A hafnium–fluorine defect pair (Hf_In–F_i) in IGZO (P2/m) (with its cations ordered, on the In site with 6 O neighbours at a mean 2.19 Å, net spin 0 μB at charge +2 and 1 μB at charge +1) was studied in r²SCAN (remark: the same atoms are lower as another defect; a lower electronic state was found; one charge would lose its carrier to a band; one vibration describes it poorly; such values missed their lab check), where its Huang–Rhys factor on the q = +2 potential energy surface, starting from the q = +1 structure equals 10, its effective phonon energy ħΩ in charge state +2, along the +2/+1 configuration coordinate equals 27 meV and its effective phonon energy ħΩ in charge state +1, along the +2/+1 configuration coordinate equals 28 meV.
Within DD-r2SCAN, Sb on Y's site in cubic Y2O3 (Ia-3) (on the Y site with 6 O neighbours at a mean 2.28 Å, net spin 0 μB at charge 0 and 1 μB at charge -1, in a metastable form at charge 0) (remark: one charge is never the lowest (negative U); one vibration describes it poorly; such values missed their lab check) is found to have a Huang–Rhys factor on the q = 0 potential energy surface, starting from the q = -1 structure of 69, an effective phonon energy ħΩ in charge state 0, along the 0/-1 configuration coordinate of 27 meV, a Huang–Rhys factor on the q = -1 potential energy surface, starting from the q = 0 structure of 76 and an effective phonon energy ħΩ in charge state -1, along the 0/-1 configuration coordinate of 22 meV.
Within DD-r2SCAN, boron-site silicon (Si_B) in hexagonal boron nitride (net spin 0 μB at charge +1 and 1 μB at charge 0) (remark: one vibration describes it poorly; from an extrapolated curve; such values missed their lab check) is found to have a Huang–Rhys factor on the q = 0 potential energy surface, starting from the q = +1 structure of 97.
A gallium–vacancy defect pair (Ga_Hf–V_O) in ordered Hf0.5Zr0.5O2 (Pc) (on the O site with 2 Hf + 1 Zr neighbours at a mean 2.11 Å, net spin 1 μB at charge 0 and 0 μB at charge -1) was studied in HISS (remark: one charge is never the lowest (negative U); one vibration describes it poorly; such values missed their lab check), where its Huang–Rhys factor on the q = 0 potential energy surface, starting from the q = -1 structure equals 69, its effective phonon energy ħΩ in charge state 0, along the 0/-1 configuration coordinate equals 24 meV, its Huang–Rhys factor on the q = -1 potential energy surface, starting from the q = 0 structure equals 77, its effective phonon energy ħΩ in charge state -1, along the 0/-1 configuration coordinate equals 19 meV and its emission FWHM at 0 K for electron capture in charge state 0 equals 0.44 eV.